Calculated properties

We ran HSE06 on the Mo_i defect in galena (lead sulfide) (remark: a lower state may be missing; this method missed its lab check on levels) and found that its E_ZPL (electron capture, initial charge +4) is 0.48 eV, its relaxation energy for electron capture in charge state +4 is 0.47 eV, its average phonon energy for electron capture in charge state +4 is 26 meV, its Huang–Rhys factor S (lower bound, electron capture, q = +4) is 18.3 and its classical CC-diagram barrier to nonradiative electron trapping by a defect of charge +4 is 0.00 eV. When the (Zr_Hf–Sc_Hf) defect complex in ferroelectric orthorhombic hafnium oxide (charge 0, spin 1/2, about C1 symmetry, nucleus: Hf with 7 O at 2.03 to 2.24 Å, 2.24 Å from the atom with the most spin) is calculated with HSE06 (remark: the electron may be partly the host's own; the isotropic part lacks core polarization), the ¹⁷⁷Hf isotropic hyperfine parameter a_iso is -15.6 MHz and the axial part (A∥ − A_iso)/2 of the ¹⁷⁷Hf hyperfine tensor is 0.33 MHz. When the band of the N-C stretch of CH3 bonded to N (mixed with the C-C stretch of CH3 bonded to C; N-C stretch of CH2 bonded to C and N; 5 modes per cell) at the reacting site after the step Hf(NEtMe)4 → Hf(NEtMe)3* + NEtMe* on clean α-quartz SiO2(0001), its surface capped by siloxane (Si-O-Si) bridges (simulation cell of 1.4 nm²) is calculated with r2SCAN+rVV10 (remark: not checked against measurements; the product may have lower forms), the infrared intensity per cell for polarization perpendicular to the surface is 38 km/mol. When the (Ga_Si–Be_Si) defect complex in 4H-silicon carbide (lowest-energy structure taken separately for each charge) is calculated with HSE06 (remark: the spin is unsure; not checked against measurements), the formation energy relative to the unstrained crystal at -1.5% hydrostatic volume strain, charge -1, Fermi energy at the valence band edge is 78 meV, the formation energy relative to the unstrained crystal at +1.5% hydrostatic volume strain, charge -1, Fermi energy at the valence band edge is -85 meV, the formation enthalpy change of the defect in charge state -1 with +2% equibiaxial strain in the (001) plane, Fermi energy at the valence-band edge is -238 meV, the formation enthalpy change of the defect in charge state -1 with uniaxial loading along [100] to -1% strain, preferred orientation, Fermi energy at the valence-band edge is -165 meV and the formation enthalpy change of the defect in charge state -1 with uniaxial loading along [100] to +1% strain, preferred orientation, Fermi energy at the valence-band edge is -108 meV. We ran LAK on r2SCAN geometries on an O atom (bonded to 1 Ga and 2 Zn; 2.27 Å from the defect) at an O vacancy (charge +2; the missing O was bonded to 1 In and 3 Zn; nearest metals Zn at 2.2 Å, In at 2.2 Å, Zn at 2.3 Å, Zn at 2.3 Å and In at 2.8 Å) in a-In–Ga–Zn–O with cation ratio In:Ga:Zn = 5:1:3 (remark: such values missed their lab check; a learned potential made the glass) and found that its oxygen-17 quadrupolar coupling C_Q is 5.09 MHz. We ran HSE06 on a near-interface Ge dangling-bond defect in GeO2/Ge(001) (three Ge neighbors) after substitution of B for the undercoordinated atom (0.8 Å on the germanium side of interface no. 1) (remark: one site in one model; one charge is only metastable; this method missed its lab check) and found that its trap energy ET − EV for the -1/-2 transition, referenced to the Ge valence band is 0.99 eV. We ran r²SCAN on an O atom (bonded to 2 In and 2 Zn; 3.31 Å from the defect) at an O vacancy holding one H (charge -1; as H on metal; the missing O was bonded to 4 In; nearest metals In at 1.9 Å, In at 2.0 Å, In at 2.3 Å, In at 2.9 Å and Zn at 3.7 Å) in amorphous indium-zinc oxide (5:1 In:Zn) (remark: such values missed their lab check; a learned potential made the glass; it may ionize in a larger cell; metals trap two of the electrons, and in HSE06 such forms are almost never as stable as charge +1) and found that its oxygen-17 quadrupolar coupling C_Q is -3.16 MHz and its EFG tensor asymmetry is 0.76. When the band of the symmetric N-H stretch of weakly hydrogen-bonded NH2 bonded to Hf and Si (2 modes per cell) at the reacting site after the step N-H* + N-Hf(NH2)3* → (N)2Hf(NH2)2* + NH3 (earlier: HfCl4 binds at N-H and loses Cl as HCl, then NH3 replaces the grafted group's Cl with NH2, releasing HCl (three times)) on β-Si3N4(0001) surface terminated with 6.0 NH2 and 6.0 NH per nm² (simulation cell of 1.5 nm²) is calculated with rev-vdW-DF2 (remark: not checked against measurements; the product may have lower forms), the infrared intensity per cell for polarization perpendicular to the surface is 2.1 km/mol. We ran HSE06 on the (P_In–N_P) defect complex in InP (indium phosphide) (charge +1, spin 1/2, about C3v symmetry, nucleus: In with 4 P at 2.54 to 2.61 Å, 7.05 Å from the atom with the most spin, mean of 3 alike) (remark: this charge is never the stable one; the isotropic part lacks core polarization) and found that its ¹¹⁵In isotropic hyperfine constant is 15.5 MHz and its anisotropic ¹¹⁵In hyperfine interaction constant b (A∥ = a + 2b) is 1.63 MHz. We ran HSE06 on substitutional nitrogen (N_O) with additional hydrogen near the a-Al2O3/a-In3GaZn2O8 heterointerface (distance from interface 1 into the amorphous In3GaZn2O8: 0.1 Å) (remark: one site in one model; includes a wider rearrangement of the stack; its depth differs with its charge; the passivant doesn't stay bonded at the defect; an unsure charge correction; not checked against measurements) and found that its hydrogen binding energy (positive when bound, relative to the free atom) for EF at the top of the valence band of amorphous In3GaZn2O8 is 4.70 eV. We ran r2SCAN+rVV10 on the ligand transfer F* + TiCl4 → Cl* + TiFCl3, which hands Cl to a top Sn atom (originally bonded to 6 F; already with 1 Cl in place of as many F) on SnF4(001) (1.65 nm² cell) (remark: not checked against measurements; the product has a lower form) and found that its energy of the separated products relative to the separated reactants is 1.44 eV and its desorption energy of the product molecule is 1.23 eV. We ran HSE06 on substitutional nitrogen (N_O) with additional fluorine near the a-SiO2/a-InGaZnO4 heterointerface (distance from interface 1 into the amorphous InGaZnO4: 6.5 Å) (remark: one site in one model; its depth differs with its charge) and found that its net spin moment of the cell at charge +1 is 1 Bohr magnetons and its largest atomic Hirshfeld spin population, on N, charge state +1 is 0.61 Bohr magnetons. When dissociation of adsorbed SiH2Cl2 into SiHCl2* and H* on the Co/Si-terminated (100) surface of CoSi at an EtCp precoverage of 1.9 nm⁻² (A = 1.56 nm²) is calculated with r2SCAN+rVV10//rev-vdW-DF2 (remark: the same calculation in rev-vdW-DF2 missed its lab check on clean surfaces' barriers; it may split as it lands; the slab's lower magnetic state isn't used), the Ea from the adsorbed reactant is 0.27 eV. When H abstraction from HCOOH* forming COOH* and H* on Ru(0001) functionalized with 2.5 acac per nm² (1.59 nm² cell, acac: acetylacetonate) is calculated with optB88-vdW//rev-vdW-DF2 (remark: the same calculation in rev-vdW-DF2 missed its lab check on clean surfaces' barriers; any barrier to entering the layer is left out; the saddle is mainly another motion than the bond's breaking), the saddle-point energy with respect to the gaseous reactant is -0.50 eV. We ran binary-encounter-Bethe (BEB) theory on G0W0 levels//ωB97X-D3(BJ) on gaseous MgBr (name: magnesium monobromide) (remark: not checked against measurements) and found that its E(σ_max) for electron-impact ionization is 48 eV. When Ca on Al's site next to Ti on Al's site in wurtzite AlN (P63mc) (charge +1, spin 1/2, about C1 symmetry, nucleus: Al with 4 N at 1.85 to 1.90 Å, 1.9 Å from the atom with the most spin, the higher in isotropic coupling's size of 2 such) is calculated with HSE06 (remark: the isotropic part lacks core polarization), the smallest-magnitude principal value of the ²⁷Al hyperfine tensor is -26.8 MHz, the principal ²⁷Al hyperfine coupling of second-largest magnitude is -29.0 MHz and the principal ²⁷Al hyperfine coupling of largest magnitude is -29.8 MHz.